Within a learned potential, harmonic, on a structure that the potential relaxed and DFT didn't, KSbF$_6$ (potassium hexafluoroantimonate) (Fm$\bar{3}$m) is found to have a lowest Γ-point optical phonon frequency from a machine-learned potential (negative if imaginary) of -19 cm^-1, an ω$_{max}$(Γ) (MLIP, no LO-TO splitting) of 674 cm^-1, a lowest cell-doubling zone-boundary phonon frequency (MLIP, imaginary modes shown as negative) of -17 cm^-1, a largest imaginary phonon frequency from a machine-learning potential (given as negative, 0 if none) of -19 cm^-1 and a maximum phonon frequency (machine-learning potential) of 710 cm^-1. Within PET-OMat, harmonic, on a structure that the potential relaxed and DFT didn't, InRuO4 (P21/c) is found to have a lowest Γ-point optical phonon frequency from a machine-learned potential (negative if imaginary) of 98 cm^-1, an ω$_{max}$(Γ) (MLIP, no LO-TO splitting) of 659 cm^-1, a lowest cell-doubling zone-boundary phonon frequency (MLIP, imaginary modes shown as negative) of 60 cm^-1, a largest imaginary phonon frequency from a machine-learning potential (given as negative, 0 if none) of 0 cm^-1, a maximum phonon frequency (machine-learning potential) of 659 cm^-1 and an average phonon frequency from a machine-learning interatomic potential of 339 cm^-1. Within PET-OMat, harmonic, on a structure that the potential relaxed and DFT didn't, Fe2PdSn (P3m1) is found to have a lowest Γ-point optical phonon frequency from a machine-learned potential (negative if imaginary) of 18 cm^-1, an ω$_{max}$(Γ) (MLIP, no LO-TO splitting) of 289 cm^-1, a lowest cell-doubling zone-boundary phonon frequency (MLIP, imaginary modes shown as negative) of -20 cm^-1, a largest imaginary phonon frequency from a machine-learning potential (given as negative, 0 if none) of -20 cm^-1 and a maximum phonon frequency (machine-learning potential) of 296 cm^-1. SrY2NiO5 (P4/mbm) was studied in PET-MAD, harmonic, on a structure that the potential relaxed and DFT didn't, where its lowest Γ-point optical phonon frequency from a machine-learned potential (negative if imaginary) equals 88 cm^-1, its ω$_{max}$(Γ) (MLIP, no LO-TO splitting) equals 662 cm^-1, its lowest cell-doubling zone-boundary phonon frequency (MLIP, imaginary modes shown as negative) equals 74 cm^-1, its largest imaginary phonon frequency from a machine-learning potential (given as negative, 0 if none) equals 0 cm^-1, its maximum phonon frequency (machine-learning potential) equals 707 cm^-1 and its average phonon frequency from a machine-learning interatomic potential equals 299 cm^-1. Within PET-MAD, harmonic, on a structure that the potential relaxed and DFT didn't, MnAlSi2 (Cmcm) is found to have a lowest Γ-point optical phonon frequency from a machine-learned potential (negative if imaginary) of 193 cm^-1, an ω$_{max}$(Γ) (MLIP, no LO-TO splitting) of 417 cm^-1, a lowest cell-doubling zone-boundary phonon frequency (MLIP, imaginary modes shown as negative) of 109 cm^-1, a largest imaginary phonon frequency from a machine-learning potential (given as negative, 0 if none) of 0 cm^-1, a maximum phonon frequency (machine-learning potential) of 449 cm^-1 and an average phonon frequency from a machine-learning interatomic potential of 297 cm^-1. Within PET-MAD, harmonic, on a structure that the potential relaxed and DFT didn't, IrO(AsO4) (P212121) is found to have a lowest Γ-point optical phonon frequency from a machine-learned potential (negative if imaginary) of 26 cm^-1, an ω$_{max}$(Γ) (MLIP, no LO-TO splitting) of 810 cm^-1, a lowest cell-doubling zone-boundary phonon frequency (MLIP, imaginary modes shown as negative) of 35 cm^-1, a largest imaginary phonon frequency from a machine-learning potential (given as negative, 0 if none) of 0 cm^-1, a maximum phonon frequency (machine-learning potential) of 812 cm^-1 and an average phonon frequency from a machine-learning interatomic potential of 398 cm^-1. Within PET-OMat, harmonic, on a structure that the potential relaxed and DFT didn't, the nickel titanium vanadium nitride NiTi$_2$V$_2$N$_3$ (P2$_1$/m) is found to have a lowest Γ-point optical phonon frequency from a machine-learned potential (negative if imaginary) of 27 cm^-1, an ω$_{max}$(Γ) (MLIP, no LO-TO splitting) of 754 cm^-1, a lowest cell-doubling zone-boundary phonon frequency (MLIP, imaginary modes shown as negative) of 13 cm^-1, a largest imaginary phonon frequency from a machine-learning potential (given as negative, 0 if none) of 0 cm^-1, a maximum phonon frequency (machine-learning potential) of 754 cm^-1 and an average phonon frequency from a machine-learning interatomic potential of 339 cm^-1. Ge$_2$SiP$_4$ (Pnma) was studied in PET-MAD, harmonic, on a structure that the potential relaxed and DFT didn't, where its lowest Γ-point optical phonon frequency from a machine-learned potential (negative if imaginary) equals 21 cm^-1, its ω$_{max}$(Γ) (MLIP, no LO-TO splitting) equals 481 cm^-1, its lowest cell-doubling zone-boundary phonon frequency (MLIP, imaginary modes shown as negative) equals 15 cm^-1, its largest imaginary phonon frequency from a machine-learning potential (given as negative, 0 if none) equals 0 cm^-1, its maximum phonon frequency (machine-learning potential) equals 482 cm^-1 and its average phonon frequency from a machine-learning interatomic potential equals 262 cm^-1.